Calculated properties

MoNaKO2F4 (P4/nmm) was studied in DFT-r2SCAN, where its EFG Vzz (F) equals -8.65 ×10²¹ V/m² and its EFG asymmetry parameter η at the F site equals 0.80.

Within r²SCAN+rVV10, IrY4TeSe2 (P2/m) is found to have an EFG Vzz (Te) of 4.41 ×10²¹ V/m² and an EFG asymmetry parameter η at the Te site of 0.63.

RuYLa2Sr (P4/mmm) was studied in DFT-r2SCAN, where its EFG Vzz (Sr) equals 0.87 ×10²¹ V/m², its EFG asymmetry parameter η at the Sr site equals 0.00, its Sr quadrupolar coupling magnitude equals 6.38 MHz, its frequency of the uppermost Sr NQR line equals 1.06 MHz, its EFG Vzz (La) equals -2.45 ×10²¹ V/m² and its EFG asymmetry parameter η at the La site equals 0.43.

Within DFT-r2SCAN, InCoY3 (P-1) is found to have an EFG Vzz (Co) of -1.93 ×10²¹ V/m², an EFG asymmetry parameter η at the Co site of 0.68, a Co quadrupolar coupling magnitude of 19.6 MHz, a frequency of the uppermost Co NQR line of 3.99 MHz, an EFG Vzz (In) of -9.84 ×10²¹ V/m² and an EFG asymmetry parameter η at the In site of 0.79.

InMnTlF6 (P-31c) was studied in r²SCAN+U, where its EFG Vzz (Tl) equals -2.98 ×10²¹ V/m², its EFG asymmetry parameter η at the Tl site equals 0.00, its EFG Vzz (Mn) equals 1.64 ×10²¹ V/m², its EFG asymmetry parameter η at the Mn site equals 0.00, its Mn quadrupolar coupling magnitude equals 13.1 MHz and its frequency of the uppermost Mn NQR line equals 3.93 MHz.

Within DFT-r2SCAN, Np2CoNaS4 (Cmcm) is found to have an EFG Vzz (Na) of 0.38 ×10²¹ V/m², an EFG asymmetry parameter η at the Na site of 0.06, a Na quadrupolar coupling magnitude of 0.952 MHz, a frequency of the uppermost Na NQR line of 0.476 MHz, an EFG Vzz (Co) of 4.84 ×10²¹ V/m² and an EFG asymmetry parameter η at the Co site of 0.01.

Np3CaCs4O12 (Im-3m) was studied in r²SCAN+U, where its EFG Vzz (Cs) equals 7.61 ×10²¹ V/m², its EFG asymmetry parameter η at the Cs site equals 0.00, its Cs quadrupolar coupling magnitude equals 0.631 MHz, its frequency of the uppermost Cs NQR line equals 0.135 MHz and its EFG Vzz (Ca) equals 0.00 ×10²¹ V/m².

NaAgFeCl5 (C2/c) was studied in r²SCAN+U+rVV10, where its EFG Vzz (Na) equals -1.50 ×10²¹ V/m², its EFG asymmetry parameter η at the Na site equals 0.59, its Na quadrupolar coupling magnitude equals 3.77 MHz, its frequency of the uppermost Na NQR line equals 1.99 MHz, its EFG Vzz (Ag) equals -11.7 ×10²¹ V/m² and its EFG asymmetry parameter η at the Ag site equals 0.74.

Within DFT-r2SCAN, SnGa3Pd4Sr2 (P-4m2) is found to have an EFG Vzz (Sr) of 1.28 ×10²¹ V/m², an EFG asymmetry parameter η at the Sr site of 0.18, a Sr quadrupolar coupling magnitude of 9.44 MHz, a frequency of the uppermost Sr NQR line of 1.57 MHz, an EFG Vzz (Sn) of -11.0 ×10²¹ V/m² and an EFG asymmetry parameter η at the Sn site of 0.00.

FeSc3Y (Pm-3m) was studied in DFT-r2SCAN, where its EFG Vzz (Y) equals 0.00 ×10²¹ V/m², its EFG Vzz (Sc) equals -4.68 ×10²¹ V/m², its EFG asymmetry parameter η at the Sc site equals 0.00, its Sc quadrupolar coupling magnitude equals 24.9 MHz, its frequency of the uppermost Sc NQR line equals 5.33 MHz and its EFG Vzz (Fe) equals 0.00 ×10²¹ V/m².

TaCrYO6 (P-31c) was studied in r²SCAN+U, where its EFG Vzz (Ta) equals 13.3 ×10²¹ V/m², its EFG asymmetry parameter η at the Ta site equals 0.00, its Ta quadrupolar coupling magnitude equals 1018 MHz, its frequency of the uppermost Ta NQR line equals 218 MHz, its EFG Vzz (O) equals 3.59 ×10²¹ V/m² and its EFG asymmetry parameter η at the O site equals 0.30.

Within DFT-r2SCAN, PtRhMg2 (P4/mmm) is found to have an EFG Vzz (Mg) of -0.12 ×10²¹ V/m², an EFG asymmetry parameter η at the Mg site of 0.23, a Mg quadrupolar coupling magnitude of 0.575 MHz, a frequency of the uppermost Mg NQR line of 0.171 MHz, an EFG Vzz (Rh) of -0.97 ×10²¹ V/m² and an EFG asymmetry parameter η at the Rh site of 0.00.